When a lone Fe ad-atom on Ir(100) is calculated with r²SCAN+rVV10, the nearest-neighbour distance to Ir at the preferred adsorption site is 2.48 Å, the had at the global-minimum site (zero at the clean surface's outermost atom) is 1.59 Å, the QTAIM (Bader) charge at the minimum-energy site is 0.70 e and the Hirshfeld spin moment (absolute value) of the adsorbed atom at its global-minimum adsorption site is 3.52 Bohr magnetons.